Calculations on CH3CH(CH2)CH3 ligand loss, Al(CH3CH(CH2)CH3)I2* → AlI2* + CH3CH(CH2)CH3*, on the Al/Sc-terminated (111) face of Al3Sc with rev-vdW-DF2 yield an Al-C separation at the saddle point for the dissociating bond of 2.80 Å, an abs(ν_imag) at the TS, rigid slab of 119 cm-1, a total net Bader charge of the adsorbed species in the TS geometry of -1.27 e and a ZPE correction to Ea,fwd of -0.03 eV.
Calculations on the surface reaction Al(CH3)F2_ads → AlF2_ads + CH3_ads over Mo(111) with rev-vdW-DF2 yield an Al-C separation at the saddle point for the dissociating bond of 2.93 Å, an abs(ν_imag) at the TS, rigid slab of 305 cm-1, a total net Bader charge of the adsorbed species in the TS geometry of -0.67 e and a ZPE correction to Ea,fwd of -0.05 eV.
Calculations on the formation of Al(CH3CH(CH2)CH3)Br* and CH3CH(CH2)CH3* from Al(CH3CH(CH2)CH3)2Br* on the Al-terminated (110) facet of γ-phase TiAl with rev-vdW-DF2 yield an Al-C separation at the saddle point for the dissociating bond of 2.56 Å, an abs(ν_imag) at the TS, rigid slab of 88 cm-1, a total net Bader charge of the adsorbed species in the TS geometry of -1.20 e and a ZPE correction to Ea,fwd of -0.02 eV.
Calculations on the surface step Al(C2H5)* + H* → Al* + C2H6* on the Al/Ni-terminated NiAl(110) surface with rev-vdW-DF2 yield an Al-C separation at the saddle point for the dissociating bond of 2.21 Å, a forming C-H bond distance at the TS of 1.48 Å, an abs(ν_imag) at the TS, rigid slab of 1253 cm-1, a total net Bader charge of the adsorbed species in the TS geometry of 0.62 e and a ZPE correction to Ea,fwd of -0.03 eV.
With rev-vdW-DF2, we obtain for the reaction Al(CH3)(Cp)* → Al(Cp)* + CH3* on Al/Co-terminated CoAl(110) an Al-C separation at the saddle point for the dissociating bond of 2.47 Å, an abs(ν_imag) at the TS, rigid slab of 158 cm-1, a total net Bader charge of the adsorbed species in the TS geometry of -0.38 e and a ZPE correction to Ea,fwd of -0.04 eV.
With rev-vdW-DF2, we obtain for the bond scission of adsorbed Al(C2H5)Br2 that gives AlBr2* and C2H5* on the Al-terminated (110) surface of Al3Ti an Al-C separation at the saddle point for the dissociating bond of 2.12 Å, an abs(ν_imag) at the TS, rigid slab of 48 cm-1, a total net Bader charge of the adsorbed species in the TS geometry of -1.14 e and a ZPE correction to Ea,fwd of -0.02 eV.
Calculations on the bond scission of adsorbed Al(C2H5)3I that gives Al(C2H5)2I* and C2H5* on the Al-terminated (110) surface of Al3Ta with rev-vdW-DF2 (remark: the saddle is mainly another motion than the bond's breaking) yield an Al-C separation at the saddle point for the dissociating bond of 3.43 Å, an abs(ν_imag) at the TS, rigid slab of 19 cm-1, a total net Bader charge of the adsorbed species in the TS geometry of -0.83 e and a ZPE correction to Ea,fwd of 0.00 eV.
Calculations on the reaction Al(acac)(CH3)* → Al(acac)* + CH3* on Rh(211) (acac: acetylacetonate) with rev-vdW-DF2 yield an Al-C separation at the saddle point for the dissociating bond of 2.78 Å, an abs(ν_imag) at the TS, rigid slab of 79 cm-1, a total net Bader charge of the adsorbed species in the TS geometry of 0.65 e and a ZPE correction to Ea,fwd of -0.05 eV.